## H interstitial in amorphous In-Ga-Zn-O (In:Ga:Zn = 2:1:3), E_F at CBM, ½H2 as reference state, 162-atom structure no. 2
hybrid DFT (HSE06) results
remark: a learned potential made the glass; not checked against measurements
defect formation energy at the lowest-energy site, q = +1: -1.29 eV
ΔE_f(q = -1) at the lowest-energy site, with q = -1 limited to the hydride: 0.66 eV

## O vacancy in a-InGaZnO4 (quench rate 3 K/ps), E_F at CBM, ½O2 as reference state, 168-atom structure no. 5
HISS results
remark: a learned potential made the glass; not checked against measurements
defect formation energy at the lowest-energy site, q = +2: 3.18 eV
defect formation energy at the lowest-energy site, q = 0: 3.13 eV

## H interstitial in amorphous In-Ga-Zn-O (In:Ga:Zn = 1:1:2), E_F at CBM, ½H2 as reference state, 162-atom structure no. 2
DFT (r2SCAN) results
remark: a learned potential made the glass; not checked against measurements
defect formation energy at the lowest-energy site, q = +1: -0.96 eV
ΔE_f(q = -1) at the lowest-energy site, with q = -1 limited to the hydride: 0.49 eV

## interstitial H in amorphous In-Zn oxide (In:Zn = 5:1), 174-atom sample no. 1, Fermi level at the conduction band minimum, against ½H2
HISS results
remark: a learned potential made the glass; not checked against measurements; includes a lasting rearrangement of the glass
minimum E_form over sites (q = -1, hydroxyl next to 2 trapped electrons): -0.06 eV

## H interstitial in amorphous In-Ga-Zn-O (In:Ga:Zn = 3:1:2), E_F at CBM, ½H2 as reference state, 168-atom structure no. 4
HISS results
remark: a learned potential made the glass; not checked against measurements; includes a lasting rearrangement of the glass
minimum E_form over sites (q = -1, hydroxyl next to 2 trapped electrons): -0.30 eV

## interstitial H in non-crystalline In-Ga oxide of metal ratio In:Ga = 1:5, E_F at CBM, ½H2 as reference state, 180-atom structure no. 7
DD-PBE0 results
remark: a learned potential made the glass; not checked against measurements; includes a lasting rearrangement of the glass
minimum E_form over sites (q = -1, hydroxyl next to 2 trapped electrons): -0.25 eV

## H interstitial in amorphous In-Ga-Zn-O (In:Ga:Zn = 2:1:2), E_F at CBM, ½H2 as reference state, 161-atom structure no. 5
DFT (r2SCAN) results
remark: a learned potential made the glass; not checked against measurements; the trap may ionise in a larger cell; includes a lasting rearrangement of the glass
minimum E_form over sites (q = -1, hydroxyl next to 2 trapped electrons): 0.68 eV

## V_O in a-Ga2O3, E_F at CBM, ½O2 as reference state, 180-atom structure no. 6
HSE06 (relaxed in HSE06) results
remark: a learned potential made the glass; not checked against measurements; corrected for the glass's own relaxation
defect formation energy at the lowest-energy site, q = +2: 3.58 eV

## interstitial H in non-crystalline Ga-Zn oxide of metal ratio Ga:Zn = 1:2, mean over samples, E_F = E_CBM, vs. ½H2
hybrid DFT (HSE06) results
remark: a learned potential made the glass; not checked against measurements
defect formation energy at the lowest-energy site, q = +1: -0.73 eV
ΔE_f(q = -1) at the lowest-energy site, with q = -1 limited to the hydride: 0.10 eV

## V_O in amorphous Ga-Zn-O (Ga:Zn = 1:1 at. ratio), E_F at CBM, ½O2 as reference state, 162-atom structure no. 8
HSE06 (relaxed in HSE06) results
remark: a learned potential made the glass; not checked against measurements
defect formation energy at the lowest-energy site, q = +2: 2.70 eV
defect formation energy at the lowest-energy site, q = 0: 2.98 eV

## interstitial H in non-crystalline Ga-Zn oxide of metal ratio Ga:Zn = 1:5, E_F at CBM, ½H2 as reference state, 150-atom structure no. 4
DFT (r2SCAN) results
remark: a learned potential made the glass; not checked against measurements; includes a lasting rearrangement of the glass
minimum E_form over sites (q = -1, hydroxyl next to 2 trapped electrons): 0.33 eV

## V_O in amorphous In-Zn-O (In:Zn = 1:3 at. ratio), mean over samples, E_F = E_CBM, vs. ½O2
HISS results
remark: a learned potential made the glass; not checked against measurements
defect formation energy at the lowest-energy site, q = +2: 2.55 eV
defect formation energy at the lowest-energy site, q = 0: 2.72 eV

## oxygen vacancy in amorphous In–Ga–Zn–O (In:Ga:Zn = 3:2:1), E_F at CBM, ½O2 as reference state, 174-atom structure no. 4
hybrid DFT (HSE06) results
remark: a learned potential made the glass; not checked against measurements
defect formation energy at the lowest-energy site, q = +2: 1.61 eV
defect formation energy at the lowest-energy site, q = 0: 2.54 eV

## interstitial H in non-crystalline Ga-Zn oxide of metal ratio Ga:Zn = 5:1, E_F at CBM, ½H2 as reference state, 174-atom structure no. 2
DFT (r2SCAN) results
remark: a learned potential made the glass; not checked against measurements
defect formation energy at the lowest-energy site, q = +1: -0.28 eV
ΔE_f(q = -1) at the lowest-energy site, with q = -1 limited to the hydride: 0.40 eV

## an O vacancy in amorphous In-Ga-Zn oxide (In:Ga:Zn = 1:4:1), 174-atom sample no. 1, Fermi level at the conduction band minimum, against ½O2
HISS results
remark: a learned potential made the glass; not checked against measurements
defect formation energy at the lowest-energy site, q = +2: 2.97 eV

## oxygen vacancy in amorphous In–Ga–Zn–O (In:Ga:Zn = 5:1:3), E_F at CBM, ½O2 as reference state, 168-atom structure no. 3
HISS results
remark: a learned potential made the glass; not checked against measurements
defect formation energy at the lowest-energy site, q = +2: 2.41 eV
defect formation energy at the lowest-energy site, q = 0: 3.01 eV

## oxygen vacancy in amorphous In–Ga–Zn–O (In:Ga:Zn = 2:1:1), E_F at CBM, ½O2 as reference state, 171-atom structure no. 1
DD-PBE0 results
remark: a learned potential made the glass; not checked against measurements
defect formation energy at the lowest-energy site, q = 0: 2.49 eV

## H interstitial in amorphous In-Ga-Zn-O (In:Ga:Zn = 1:3:2), E_F at CBM, ½H2 as reference state, 168-atom structure no. 6
HSE06 (relaxed in HSE06) results
remark: a learned potential made the glass; not checked against measurements
defect formation energy at the lowest-energy site, q = +1: -0.46 eV
ΔE_f(q = -1) at the lowest-energy site, with q = -1 limited to the hydride: 0.39 eV
minimum E_form over sites (q = -1, hydroxyl next to 2 trapped electrons): 0.07 eV

## H interstitial in amorphous In-Ga-Zn-O (In:Ga:Zn = 1:3:6), E_F at CBM, ½H2 as reference state, 154-atom structure no. 4
hybrid DFT (HSE06) results
remark: a learned potential made the glass; not checked against measurements
defect formation energy at the lowest-energy site, q = +1: -0.74 eV
ΔE_f(q = -1) at the lowest-energy site, with q = -1 limited to the hydride: -0.35 eV

## interstitial H in amorphous In-Ga-Zn oxide (In:Ga:Zn = 4:1:1), 174-atom sample no. 1, Fermi level at the conduction band minimum, against ½H2
hybrid DFT (HSE06) results
remark: a learned potential made the glass; not checked against measurements
defect formation energy at the lowest-energy site, q = +1: -1.66 eV
ΔE_f(q = -1) at the lowest-energy site, with q = -1 limited to the hydride: 1.09 eV

## interstitial H in non-crystalline In-Zn oxide of metal ratio In:Zn = 2:1, E_F at CBM, ½H2 as reference state, 168-atom structure no. 8
DFT (r2SCAN) results
remark: a learned potential made the glass; not checked against measurements; the trap may ionise in a larger cell
minimum E_form over sites (q = -1, hydroxyl next to 2 trapped electrons): 0.54 eV

## a-In2O3:H_i, E_F at CBM, ½H2 as reference state, 180-atom structure no. 5
HSE06 (relaxed in HSE06) results
remark: a learned potential made the glass; not checked against measurements
defect formation energy at the lowest-energy site, q = +1: -1.60 eV
ΔE_f(q = -1) at the lowest-energy site, with q = -1 limited to the hydride: 1.09 eV
minimum E_form over sites (q = -1, hydroxyl next to 2 trapped electrons): 0.26 eV

## H interstitial in amorphous In-Ga-Zn-O (In:Ga:Zn = 4:2:3), E_F at CBM, ½H2 as reference state, 168-atom structure no. 6
DFT (r2SCAN) results
remark: a learned potential made the glass; not checked against measurements
defect formation energy at the lowest-energy site, q = +1: -1.36 eV
ΔE_f(q = -1) at the lowest-energy site, with q = -1 limited to the hydride: 0.92 eV

## an O vacancy in amorphous In-Ga-Zn oxide (In:Ga:Zn = 5:1:6), 162-atom sample no. 4, Fermi level at the conduction band minimum, against ½O2
DFT (r2SCAN) results
remark: a learned potential made the glass; not checked against measurements; corrected for the glass's own relaxation; the neutral vacancy may ionise in a larger cell
defect formation energy at the lowest-energy site, q = 0: 2.94 eV

## V_O in amorphous In-Zn-O (In:Zn = 1:2 at. ratio), mean over samples, E_F = E_CBM, vs. ½O2
DFT (r2SCAN) results
remark: a learned potential made the glass; not checked against measurements
defect formation energy at the lowest-energy site, q = +2: 1.46 eV
defect formation energy at the lowest-energy site, q = 0: 2.72 eV

## interstitial H in non-crystalline In-Ga oxide of metal ratio In:Ga = 1:1, E_F at CBM, ½H2 as reference state, 180-atom structure no. 6
HSE06 (relaxed in HSE06) results
remark: a learned potential made the glass; not checked against measurements
defect formation energy at the lowest-energy site, q = +1: -0.99 eV
ΔE_f(q = -1) at the lowest-energy site, with q = -1 limited to the hydride: 0.91 eV

## an O vacancy in amorphous In-Ga-Zn oxide (In:Ga:Zn = 1:1:4), mean over samples, Fermi level at the conduction band minimum, against ½O2
DFT (r2SCAN) results
remark: a learned potential made the glass; not checked against measurements
defect formation energy at the lowest-energy site, q = +2: 2.06 eV
defect formation energy at the lowest-energy site, q = 0: 2.74 eV

## oxygen vacancy in amorphous In–Ga–Zn–O (In:Ga:Zn = 1:2:1), E_F at CBM, ½O2 as reference state, 171-atom structure no. 8
DD-PBE0 results
remark: a learned potential made the glass; not checked against measurements; corrected for the glass's own relaxation
defect formation energy at the lowest-energy site, q = +2: 3.76 eV

## V_O in amorphous In-Ga-O (In:Ga = 2:1 at. ratio), E_F at CBM, ½O2 as reference state, 180-atom structure no. 6
DFT (r2SCAN) results
remark: a learned potential made the glass; not checked against measurements; corrected for the glass's own relaxation
defect formation energy at the lowest-energy site, q = +2: 1.26 eV

## interstitial H in non-crystalline In-Zn oxide of metal ratio In:Zn = 1:1, E_F at CBM, ½H2 as reference state, 162-atom structure no. 3
DD-PBE0 results
remark: a learned potential made the glass; not checked against measurements
defect formation energy at the lowest-energy site, q = +1: -1.06 eV
ΔE_f(q = -1) at the lowest-energy site, with q = -1 limited to the hydride: 0.95 eV